Task: estimate the PET-MAD-S 1.6 (machine-learned potential) result for Ge3 Pb5 Si2 in Cm.
Answer: energy of formation 0.3 eV per atom

Task: estimate the PET-OMat-S (machine-learned potential) result for Cu2 Pd1 Sn1 in Fm-3m.
Answer: energy of formation -0.1 eV per atom

Task: estimate the PBE+D3(BJ) result for AuAgBrI in P3m1.
Answer: energy of formation -0.2 eV per atom

Task: estimate the DFT-PBE result for Cu1 Ga1 S1 Se1 in Cc (remark: doubtful: it includes the strain energy of another functional's geometry).
Answer: energy of formation -0.5 eV per atom

Task: estimate the PET-MAD-S 1.6 (machine-learned potential) result for Ga3 Pt2 Sn1 in R3m.
Answer: energy of formation -0.6 eV per atom

Task: estimate the PET-OMat-S (machine-learned potential) result for Co2 Fe3 in I4/mmm.
Answer: energy of formation -0.1 eV per atom

Q: What does PET-OMat-S (machine-learned potential) give for Al1 As1 Ga5 Sb5 in Pmm2?
A: The energy of formation is -0.2 eV per atom.

Task: estimate the optB88-vdW result for Mo2 Se1 Te7 W2 in Pm (remark: doubtful: it includes the strain energy of another functional's geometry).
Answer: energy of formation -0.1 eV per atom

Q: What does PET-OMat-S (machine-learned potential) give for cubic Mg2Ge?
A: The energy of formation is -0.3 eV per atom.
When it is measured, the formation enthalpy is -27.53 kcal/mol (298 K).

Task: estimate the SevenNet-l3i5 (machine-learned potential) result for a sheet of Zr2S3Se.
Answer: energy of formation -1.5 eV per atom

Q: What does WC give for C2 Nb1 Ta1 in P4/mmm?
A: The energy of formation is -0.7 eV per atom.

Task: estimate the DFT-PBEsol result for F5 W2 in C2/c (remark: doubtful: it includes the strain energy of another functional's geometry).
Answer: energy of formation -1.4 eV per atom

Q: What does DFT-PBE give for C2 Hf1 Si1 in P6_3mc?
A: The energy of formation is -0.1 eV per atom.

Q: What does PBE+U give for hexagonal LiMnBO3?
A: The energy of formation is -2.5 eV per atom.

Task: estimate the PET-OMAD-S (machine-learned potential) result for Nb1 Si4 Ti3 in Pm.
Answer: energy of formation -0.8 eV per atom

Task: estimate the PET-OMat-S (machine-learned potential) result for Re4 Se3 Te5 in P3m1 (remark: doubtful: it includes the strain energy of another functional's geometry).
Answer: energy of formation 0.1 eV per atom